Formula  Space group  System  Method  Remark  Enthalpy of formation [eV/atom]
Ag<sub>2</sub>InBSe<sub>4</sub>  I-4, tetragonal  -  GGA-PBEsol  -  -0.2
K<sub>2</sub>PbSn<sub>2</sub>Se<sub>4</sub>  C2/m, monoclinic  -  DFT-LDA  doubtful: it includes the strain energy of another functional's geometry  -0.7
Ca<sub>2</sub>Mn<sub>2</sub>P<sub>2</sub>N  C2/m, monoclinic  -  HSE  doubtful: it includes the strain energy of another functional's geometry  -0.4
CuAlTe2  Pm  sheet, 1 layer  r²SCAN+D3(BJ)+SOC  -  -0.2
HfTi<sub>5</sub>Si<sub>4</sub>  P4/m, tetragonal  -  SOGGA  -  -0.9
Sc<sub>2</sub>Ti<sub>2</sub>Cu<sub>8</sub>In<sub>3</sub>Ga  I4/mmm, tetragonal  -  GGA-PBEsol  -  -0.1
Zr<sub>2</sub>FeIn  P4/mmm, tetragonal  -  DFT-LDA  doubtful: it includes the strain energy of another functional's geometry  -0.3
RuCuAl3  I4mm  -  MACE-MPA-0 (machine-learned potential)  -  -0.4
PdAu<sub>3</sub>In<sub>2</sub>  C2/m, monoclinic  -  GGA-PBEsol  -  -0.2
Mg<sub>2</sub>Zn<sub>2</sub>S<sub>3</sub>Te  Cm, monoclinic  -  r²SCAN  -  -1.1
Hf<sub>6</sub>PtSe<sub>2</sub>  P-62m, hexagonal  -  SCAN+rVV10  doubtful: it includes the strain energy of another functional's geometry  -0.8
dihafnium sulfide  P6<sub>3</sub>/mmc, hexagonal  -  PET-OMat-S (machine-learned potential)  -  -1.0